DFT results

Crystal & Symmetry & Functional & Result \\
\hline
PbAlB2O5F & Pmn21 & PBE & formation energy -2.42 eV atom⁻¹ \\
MoV3C4 & Pm-3m & PBE & magnetization M 0.00 μB/atom \\